Computed values

Crystal & Space group & System & Theory & Remark & Result \\
\hline
Pnma IrSi(101) on I4/mmm Ba2ZrO4(001) & - & - & r2SCAN+rVV10 & - & shortest film–substrate distance 1.72 Å; interface dipole potential step ΔV 4.34 eV \\
Pmn21 Ag3PS4(010) on top of I-42d CuAlS2(101) & - & - & r2SCAN+rVV10 & - & ideal work of separation 0.392 J/m2; shortest film–substrate distance 2.37 Å; interface dipole potential step ΔV -0.318 eV \\
C2/m In2Si2O7(010) on P-421m BaSe3(100) & - & - & r2SCAN+rVV10 & - & ideal work of separation 0.899 J/m2; shortest film–substrate distance 2.49 Å; interface dipole potential step ΔV -0.945 eV \\
Li2Pd5P3 & C2/c & - & DFT (r2SCAN) & - & bulk modulus 107 GPa \\
TiW7 & P4/mmm & (201) facet & DFT (r2SCAN) & - & surface energy σ 3.70 J/m2 \\
HfO2 with a Re3Y overlayer & - & - & DFT (r2SCAN) & a learned potential made the glass & metal work function after separation from the dielectric 3.01 eV; unrelaxed interfacial separation energy per unit area 3.35 J/m2 \\
Sr2Ta2O7/4H-SiC interface & - & - & r2SCAN with hybrid band edges & a learned potential made the glass; this method failed a lab check: barrier for electrons & ΔEc (insulator minus the semiconductor) 0.415 eV \\
Fm-3m GeTe(110) on top of Fddd Sc2Te3(001) & - & - & r2SCAN+rVV10 & - & ideal work of separation 0.836 J/m2; shortest film–substrate distance 2.98 Å; interface dipole potential step ΔV -0.182 eV \\
Ir(001) on ZrO2(101) (tetragonal zirconia structure) & - & - & r2SCAN+rVV10 & - & metal–substrate distance 1.56 Å \\
Pa-3 MgTe2(110) on I-42d CuInS2(110) & - & - & r2SCAN+rVV10 & - & ideal work of separation 0.526 J/m2; shortest film–substrate distance 2.58 Å; interface dipole potential step ΔV -0.265 eV \\
Tl(0001)/1L HfS2 junction & - & - & r2SCAN+rVV10 & - & unrelaxed separation energy per unit area 0.553 J/m2; interlayer spacing at the contact 2.94 Å; work function Φ of the contact 3.58 eV; vacuum level change (sheet-covered minus bare surface) 1.46 eV \\
I4/mmm BaO2(110) on top of P42/mnm TiO2(110) & - & - & r2SCAN+rVV10 & - & ideal work of separation 0.508 J/m2; shortest film–substrate distance 2.75 Å; interface dipole potential step ΔV -1.79 eV \\